DFT results

At the LAK on r²SCAN geometries level, Ti_Ga-substituted α-Ga$_{2}$O$_{3}$ (R-3c) at an Ti fraction of 1.56% on the Ga site, 6.5×10²⁰ cm⁻³ (neutral-dopant supercell, cell held at the pristine r2SCAN lattice, point symmetry 1 at the site, spin-orbit coupling omitted) (remark: not checked against measurements; another form is close in energy, and other methods may prefer it) shows an E − E$_{VBM}$ of the second-lowest minority-spin Ti d level in the conduction band, band average of 6.56 eV, a lower edge of the second-lowest minority-spin Ti d band in the conduction band relative to the VBM of 6.55 eV, a top of the second-lowest minority-spin Ti d state within the conduction band, measured from the VBM of 6.57 eV, a fractional occupancy of the second-lowest Ti d-derived level in the conduction band, minority spin of 0.0 % and a Ti-projected weight of the second-lowest minority-spin Ti d level in the conduction band of 70 %.